Relaxed structures from a DFT study of interstitial Cu at the Ga core of the Lomer edge dislocation in GaP (F-43m)

They can include metastable forms and reference structures, such as a clean host or a free molecule. Learned potentials proposed many of the starting structures, and made any amorphous part.

The defect in the dipole's cell (CuGa280P280, net moment 1 μB), relaxed in r2SCAN:
561
Lattice="19.1433 -19.3605 -1.9294 19.1434 19.3605 1.9258 0 0 15.4207" pbc="T T T"
Ga 19.159 -17.297 0
P 17.358 -15.862 0
P 21.171 -15.913 0
Ga 19.648 -11.762 0.001
Ga 23.48 -11.791 0.005
Ga 15.904 -11.66 0.001
Ga 12.145 -11.497 0.001
P 21.584 -10.377 0.002
P 25.479 -10.444 0.005
P 17.815 -10.326 0.001
P 10.207 -10.243 0.001
P 14.075 -10.25 0.001
Ga 8.295 -6.404 0
Ga 12.126 -6.405 0.002
Ga 15.881 -6.302 0.002
Ga 19.6 -6.216 0
Ga 23.453 -6.204 0
Ga 27.382 -6.129 -0.001
Ga 31.323 -6.133 -0.002
P 10.21 -5.152 0.002
P 6.468 -5.001 -0.001
P 13.963 -5.017 0.003
P 17.669 -4.836 0
P 21.476 -4.823 0
P 25.361 -4.77 -0.001
P 33.345 -4.773 -0.002
P 29.353 -4.659 -0.001
Ga 11.504 -1.211 0.025
Ga 8.997 -1.142 -0.031
Ga 5.303 -0.78 0.007
Ga 15.141 -0.801 0.023
Ga 1.452 -0.712 0.004
Ga 18.967 -0.71 0.001
Ga 22.845 -0.667 0
Ga 35.861 -0.669 -0.001
Ga 26.789 -0.574 0
Ga 31.916 -0.574 -0.001
P 18.78 -18.643 1.928
Ga 17.578 -14.501 1.927
Ga 21.389 -14.545 1.927
P 23.399 -13.195 1.927
P 19.537 -13.132 1.927
P 15.833 -12.986 1.928
Ga 10.207 -8.952 1.928
Ga 14.068 -8.958 1.929
Ga 17.824 -8.988 1.929
Ga 21.597 -8.99 1.929
Ga 25.48 -9.017 1.931
P 8.273 -7.692 1.928
P 12.142 -7.693 1.929
P 15.948 -7.617 1.929
P 19.691 -7.584 1.929
P 23.529 -7.606 1.929
P 27.42 -7.566 1.927
Ga 10.196 -3.883 1.934
Ga 6.588 -3.682 1.919
Ga 13.854 -3.707 1.928
Ga 17.486 -3.489 1.935
Ga 21.295 -3.448 1.928
Ga 25.231 -3.372 1.927
Ga 33.475 -3.375 1.926
Ga 29.353 -3.226 1.927
P 8.473 -2.389 1.918
P 4.91 -2.117 1.932
P 15.526 -2.138 1.942
P 19.3 -2.063 1.928
P 23.156 -2.03 1.928
P 35.551 -2.032 1.927
P 27.159 -1.926 1.927
P 31.548 -1.927 1.927
Ga 7.847 1.845 1.929
Ga 12.605 1.816 1.927
Ga 3.87 2.019 1.93
Ga 16.552 2.01 1.923
Ga 20.401 2.063 1.926
Ga 24.182 2.123 1.927
Ga 34.522 2.123 1.926
Ga 27.703 2.58 1.926
Ga 31.001 2.58 1.927
P 10.198 2.973 1.928
P 5.972 3.337 1.929
P 14.451 3.329 1.927
P 18.389 3.446 1.927
P 22.202 3.498 1.927
P 25.762 3.779 1.927
P 32.942 3.778 1.926
P 29.352 4.127 1.926
Ga 8.249 7.431 1.936
Ga 12.143 7.389 1.913
Ga 16.075 7.558 1.925
Ga 19.91 7.598 1.928
Ga 23.653 7.7 1.927
Ga 27.414 7.864 1.927
P 10.207 8.872 1.926
P 14.063 8.891 1.924
P 17.971 8.979 1.93
P 21.744 9.037 1.928
P 25.483 9.11 1.927
Ga 16.106 13.148 1.927
Ga 19.965 13.145 1.927
Ga 23.692 13.069 1.926
P 18.085 14.534 1.928
P 21.9 14.53 1.928
P 11.955 -2.445 1.963
P 6.468 -4.998 3.849
Ga 19.164 -17.296 3.855
P 17.361 -15.862 3.855
P 21.177 -15.913 3.854
Ga 19.653 -11.764 3.855
Ga 23.49 -11.8 3.854
Ga 15.906 -11.661 3.855
Ga 12.144 -11.497 3.855
P 25.49 -10.454 3.854
P 21.591 -10.383 3.854
P 14.075 -10.251 3.855
P 17.818 -10.329 3.855
P 10.207 -10.243 3.856
Ga 8.288 -6.407 3.858
Ga 12.119 -6.402 3.855
Ga 15.875 -6.302 3.856
Ga 19.6 -6.219 3.857
Ga 23.452 -6.201 3.855
Ga 27.383 -6.129 3.854
Ga 31.323 -6.133 3.854
P 10.2 -5.155 3.861
P 13.957 -5.015 3.856
P 17.668 -4.842 3.86
P 21.474 -4.822 3.855
P 25.361 -4.77 3.855
P 33.344 -4.773 3.854
P 29.353 -4.659 3.854
Ga 9.002 -1.16 3.862
Ga 11.423 -1.168 3.872
Ga 5.318 -0.778 3.858
Ga 15.108 -0.788 3.859
Ga 1.461 -0.71 3.857
Ga 18.958 -0.712 3.855
Ga 22.839 -0.666 3.855
Ga 35.865 -0.668 3.854
Ga 26.787 -0.573 3.854
Ga 31.917 -0.574 3.854
P 7.417 0.528 3.857
P 13.007 0.517 3.866
P 3.51 0.673 3.858
P 16.911 0.669 3.856
P 20.781 0.717 3.855
P 24.664 0.79 3.855
P 34.041 0.79 3.854
P 28.232 1.3 3.854
P 30.472 1.299 3.854
Ga 10.204 4.447 3.853
Ga 6.145 4.722 3.857
Ga 14.274 4.712 3.851
Ga 18.17 4.812 3.854
Ga 21.98 4.859 3.855
Ga 25.661 5.101 3.854
Ga 33.04 5.1 3.854
Ga 29.351 5.374 3.854
P 8.242 5.972 3.855
P 12.169 5.959 3.853
P 16.159 6.162 3.854
P 20.022 6.23 3.855
P 23.725 6.374 3.854
P 27.419 6.581 3.854
P 31.282 6.581 3.854
Ga 10.209 10.318 3.854
Ga 14.072 10.324 3.852
Ga 17.964 10.367 3.856
Ga 21.74 10.377 3.855
Ga 25.491 10.403 3.854
P 16.025 11.743 3.855
P 12.141 11.791 3.855
P 19.87 11.778 3.856
P 23.617 11.752 3.853
Ga 18.266 15.908 3.856
Ga 22.088 15.884 3.857
P 20.265 17.299 3.857
P 18.78 -18.643 5.782
Ga 17.578 -14.501 5.782
Ga 21.39 -14.545 5.782
P 23.399 -13.195 5.781
P 19.537 -13.132 5.782
P 15.833 -12.986 5.783
Ga 10.206 -8.952 5.783
Ga 14.066 -8.957 5.782
Ga 17.822 -8.989 5.782
Ga 21.598 -8.993 5.779
Ga 25.48 -9.018 5.778
P 8.268 -7.697 5.783
P 12.14 -7.691 5.783
P 15.946 -7.618 5.782
P 19.693 -7.588 5.781
P 23.53 -7.606 5.779
P 27.42 -7.567 5.782
Ga 10.203 -3.869 5.784
Ga 6.578 -3.698 5.784
Ga 13.845 -3.706 5.783
Ga 17.476 -3.48 5.783
Ga 21.292 -3.448 5.782
Ga 25.229 -3.371 5.782
Ga 33.476 -3.375 5.782
Ga 29.352 -3.226 5.782
P 8.453 -2.41 5.783
P 11.965 -2.426 5.784
P 4.914 -2.117 5.784
P 15.508 -2.127 5.783
P 19.294 -2.061 5.783
P 23.152 -2.029 5.782
P 35.552 -2.031 5.781
P 27.157 -1.925 5.782
P 31.549 -1.927 5.781
Ga 7.857 1.845 5.784
Ga 12.569 1.836 5.784
Ga 3.879 2.021 5.784
Ga 16.541 2.016 5.783
Ga 20.396 2.063 5.782
Ga 24.179 2.124 5.782
Ga 34.524 2.124 5.781
Ga 27.702 2.581 5.782
Ga 31.001 2.58 5.782
P 10.205 2.984 5.784
P 5.983 3.338 5.784
P 14.436 3.334 5.783
P 18.384 3.447 5.783
P 22.199 3.499 5.783
P 25.76 3.779 5.782
P 32.942 3.778 5.781
P 29.352 4.127 5.782
Ga 8.266 7.415 5.784
Ga 12.147 7.405 5.783
Ga 16.071 7.554 5.783
Ga 19.908 7.598 5.783
Ga 23.652 7.699 5.781
Ga 27.413 7.864 5.782
P 10.209 8.875 5.783
P 14.067 8.896 5.783
P 17.969 8.976 5.783
P 21.743 9.037 5.782
P 25.482 9.11 5.781
Ga 16.104 13.147 5.784
Ga 19.966 13.146 5.783
Ga 23.694 13.071 5.778
P 18.084 14.534 5.783
P 21.899 14.53 5.784
Ga 19.159 -17.297 7.71
P 17.358 -15.861 7.71
P 21.17 -15.913 7.709
Ga 19.648 -11.762 7.708
Ga 23.48 -11.792 7.704
Ga 15.904 -11.661 7.71
Ga 12.144 -11.497 7.71
P 21.584 -10.378 7.707
P 25.479 -10.444 7.704
P 14.074 -10.25 7.71
P 17.815 -10.327 7.709
P 10.207 -10.242 7.711
Ga 8.288 -6.407 7.709
Ga 12.12 -6.402 7.711
Ga 15.875 -6.303 7.71
Ga 19.601 -6.22 7.707
Ga 23.453 -6.205 7.708
Ga 27.381 -6.129 7.709
Ga 31.322 -6.133 7.71
P 10.2 -5.156 7.706
P 6.467 -4.998 7.718
P 13.958 -5.016 7.71
P 17.668 -4.843 7.705
P 21.475 -4.824 7.709
P 25.361 -4.77 7.709
P 33.344 -4.774 7.709
P 29.353 -4.659 7.709
Ga 9.002 -1.161 7.705
Ga 11.423 -1.168 7.696
Ga 5.318 -0.778 7.71
Ga 15.108 -0.788 7.707
Ga 1.461 -0.709 7.711
Ga 18.958 -0.712 7.711
Ga 22.839 -0.666 7.71
Ga 35.865 -0.668 7.708
Ga 26.787 -0.573 7.709
Ga 31.917 -0.573 7.709
P 7.417 0.528 7.711
P 13.007 0.517 7.701
P 3.51 0.673 7.711
P 16.911 0.669 7.71
P 20.781 0.717 7.71
P 24.664 0.79 7.71
P 34.041 0.79 7.708
P 28.232 1.3 7.709
P 30.472 1.299 7.709
Ga 10.204 4.447 7.714
Ga 6.145 4.722 7.711
Ga 14.275 4.712 7.715
Ga 18.17 4.813 7.712
Ga 21.98 4.86 7.71
Ga 25.661 5.101 7.709
Ga 33.04 5.1 7.709
Ga 29.351 5.374 7.709
P 8.242 5.972 7.712
P 12.169 5.959 7.714
P 16.159 6.162 7.712
P 20.022 6.23 7.71
P 23.725 6.375 7.709
P 27.419 6.581 7.709
P 31.282 6.581 7.709
Ga 10.209 10.318 7.713
Ga 14.072 10.324 7.714
Ga 17.964 10.366 7.71
Ga 21.742 10.38 7.709
Ga 25.487 10.4 7.709
P 16.025 11.743 7.712
P 12.141 11.791 7.712
P 19.87 11.778 7.709
P 23.619 11.757 7.709
Ga 18.267 15.909 7.711
Ga 22.089 15.887 7.71
P 20.267 17.3 7.71
P 18.772 -18.645 9.636
Ga 17.571 -14.501 9.637
Ga 21.373 -14.544 9.635
P 23.376 -13.183 9.631
P 19.527 -13.128 9.636
P 15.828 -12.984 9.637
Ga 10.207 -8.953 9.639
Ga 14.068 -8.958 9.637
Ga 17.823 -8.989 9.637
Ga 21.596 -8.991 9.636
Ga 25.48 -9.019 9.636
P 8.273 -7.692 9.64
P 12.142 -7.693 9.637
P 15.948 -7.617 9.637
P 19.691 -7.585 9.637
P 23.529 -7.607 9.637
P 27.419 -7.566 9.637
Ga 10.196 -3.883 9.633
Ga 6.587 -3.682 9.648
Ga 13.854 -3.707 9.638
Ga 17.487 -3.49 9.63
Ga 21.296 -3.449 9.636
Ga 25.23 -3.372 9.636
Ga 33.475 -3.375 9.636
Ga 29.352 -3.226 9.636
P 8.472 -2.389 9.648
P 11.955 -2.445 9.605
P 4.91 -2.117 9.636
P 15.527 -2.139 9.623
P 19.3 -2.064 9.637
P 23.156 -2.031 9.636
P 35.551 -2.032 9.635
P 27.159 -1.926 9.636
P 31.548 -1.927 9.636
Ga 7.847 1.846 9.639
Ga 12.606 1.815 9.639
Ga 3.87 2.019 9.639
Ga 16.552 2.01 9.643
Ga 20.401 2.063 9.639
Ga 24.182 2.124 9.638
Ga 34.522 2.123 9.636
Ga 27.702 2.581 9.637
Ga 31.001 2.58 9.636
P 10.197 2.973 9.639
P 5.972 3.337 9.638
P 14.451 3.329 9.639
P 18.39 3.446 9.639
P 22.203 3.499 9.638
P 25.762 3.779 9.637
P 32.942 3.778 9.636
P 29.352 4.127 9.637
Ga 8.249 7.431 9.631
Ga 16.075 7.557 9.641
Ga 19.91 7.6 9.637
Ga 23.653 7.7 9.638
Ga 27.413 7.864 9.637
P 10.207 8.872 9.641
P 14.063 8.89 9.643
P 17.971 8.979 9.636
P 21.745 9.039 9.636
P 25.482 9.11 9.638
Ga 16.105 13.147 9.639
Ga 19.965 13.144 9.638
Ga 23.693 13.07 9.641
P 18.085 14.534 9.638
P 21.898 14.528 9.637
Ga 12.144 7.389 9.654
Ga 11.504 -1.21 11.543
Ga 15.14 -0.801 11.541
P 13.072 0.496 11.534
Ga 10.138 4.465 11.535
Ga 19.134 -17.298 11.565
P 17.341 -15.859 11.565
P 21.125 -15.905 11.565
Ga 19.648 -11.763 11.565
Ga 23.48 -11.795 11.565
Ga 15.904 -11.661 11.566
Ga 12.144 -11.497 11.566
P 21.584 -10.379 11.565
P 25.481 -10.449 11.565
P 17.815 -10.327 11.566
P 10.207 -10.243 11.566
P 14.074 -10.25 11.566
Ga 8.295 -6.404 11.568
Ga 12.126 -6.405 11.565
Ga 15.881 -6.302 11.564
Ga 19.599 -6.217 11.565
Ga 23.453 -6.204 11.564
Ga 27.381 -6.129 11.564
Ga 31.322 -6.133 11.564
P 10.21 -5.153 11.565
P 6.468 -5.001 11.568
P 13.962 -5.017 11.564
P 17.668 -4.837 11.565
P 21.476 -4.823 11.565
P 25.361 -4.77 11.564
P 33.344 -4.773 11.564
P 29.353 -4.659 11.564
Ga 8.996 -1.142 11.597
Ga 5.303 -0.78 11.56
Ga 1.452 -0.712 11.565
Ga 18.967 -0.71 11.564
Ga 22.845 -0.667 11.564
Ga 35.861 -0.669 11.563
Ga 26.789 -0.573 11.564
Ga 31.916 -0.574 11.564
P 7.385 0.534 11.572
P 3.493 0.671 11.565
P 16.936 0.668 11.569
P 20.795 0.714 11.564
P 24.671 0.789 11.564
P 34.037 0.789 11.563
P 28.233 1.299 11.564
P 30.472 1.299 11.564
Ga 6.11 4.733 11.556
Ga 14.298 4.678 11.593
Ga 18.176 4.814 11.569
Ga 21.985 4.859 11.566
Ga 25.663 5.101 11.565
Ga 33.037 5.101 11.564
Ga 29.351 5.375 11.564
P 12.161 5.926 11.579
P 8.205 5.994 11.554
P 16.162 6.164 11.561
P 20.028 6.232 11.563
P 23.728 6.376 11.564
P 27.42 6.582 11.564
P 31.281 6.582 11.564
Ga 10.206 10.318 11.567
Ga 14.072 10.323 11.569
Ga 17.963 10.364 11.566
Ga 21.74 10.377 11.566
Ga 25.49 10.403 11.566
P 16.025 11.743 11.567
P 12.14 11.79 11.567
P 19.869 11.777 11.566
P 23.616 11.752 11.566
Ga 18.267 15.909 11.565
Ga 22.088 15.884 11.563
P 20.265 17.299 11.564
P 18.772 -18.645 13.494
Ga 17.571 -14.501 13.493
Ga 21.374 -14.544 13.495
P 23.376 -13.182 13.499
P 19.527 -13.128 13.495
P 15.829 -12.984 13.494
Ga 10.209 -8.953 13.494
Ga 14.069 -8.957 13.494
Ga 17.823 -8.988 13.494
Ga 21.596 -8.991 13.493
Ga 25.48 -9.019 13.493
P 8.273 -7.694 13.494
P 12.142 -7.693 13.494
P 15.948 -7.615 13.493
P 19.691 -7.584 13.493
P 23.529 -7.607 13.492
P 27.419 -7.566 13.492
Ga 10.221 -3.881 13.494
Ga 6.579 -3.691 13.494
Ga 13.874 -3.714 13.494
Ga 17.482 -3.478 13.493
Ga 21.296 -3.448 13.493
Ga 25.231 -3.371 13.492
Ga 33.475 -3.375 13.492
Ga 29.352 -3.226 13.492
P 8.476 -2.413 13.493
P 11.986 -2.438 13.494
P 4.913 -2.114 13.495
P 15.524 -2.123 13.493
P 19.302 -2.061 13.493
P 23.157 -2.03 13.492
P 35.551 -2.032 13.491
P 27.159 -1.926 13.492
P 31.548 -1.927 13.492
Ga 10.911 0.806 13.494
Cu 13.238 1.543 13.494
Ga 7.658 1.909 13.494
Ga 3.804 2.022 13.495
Ga 16.606 2.043 13.493
Ga 20.433 2.063 13.493
Ga 24.196 2.123 13.493
Ga 34.513 2.122 13.491
Ga 27.707 2.58 13.492
Ga 30.999 2.579 13.492
P 9.826 3.076 13.494
P 14.56 3.32 13.494
P 5.838 3.377 13.494
P 18.449 3.45 13.493
P 22.226 3.5 13.493
P 25.77 3.781 13.492
P 32.937 3.78 13.492
P 29.354 4.128 13.492
Ga 8.254 7.424 13.494
Ga 12.139 7.388 13.494
Ga 16.071 7.55 13.493
Ga 19.909 7.596 13.493
Ga 23.652 7.699 13.493
Ga 27.413 7.863 13.492
P 10.205 8.872 13.494
P 14.061 8.888 13.494
P 17.968 8.975 13.493
P 21.743 9.036 13.493
P 25.483 9.11 13.493
Ga 16.106 13.148 13.493
Ga 19.965 13.145 13.493
Ga 23.692 13.069 13.493
P 18.086 14.534 13.493
P 21.9 14.53 13.493
P 7.386 0.534 15.416
P 3.493 0.671 15.425
P 16.936 0.668 15.416
P 20.794 0.714 15.422
P 24.671 0.789 15.421
P 34.037 0.789 15.419
P 28.233 1.299 15.42
P 30.472 1.299 15.42
Ga 6.11 4.733 15.432
Ga 14.298 4.678 15.395
Ga 18.176 4.814 15.417
Ga 21.985 4.859 15.42
Ga 25.663 5.101 15.42
Ga 33.038 5.1 15.42
Ga 29.351 5.374 15.42
P 12.161 5.927 15.409
P 8.205 5.994 15.434
P 16.162 6.164 15.426
P 20.027 6.231 15.423
P 23.728 6.376 15.421
P 27.42 6.582 15.42
P 31.281 6.582 15.42
Ga 10.206 10.318 15.421
Ga 14.072 10.323 15.418
Ga 17.963 10.364 15.421
Ga 21.74 10.376 15.42
Ga 25.49 10.403 15.42
P 16.025 11.743 15.42
P 12.14 11.79 15.421
P 19.869 11.777 15.421
P 23.617 11.752 15.42
Ga 18.267 15.909 15.421
Ga 22.09 15.886 15.421
P 20.266 17.299 15.42
P 13.071 0.496 15.453
Ga 10.138 4.465 15.453
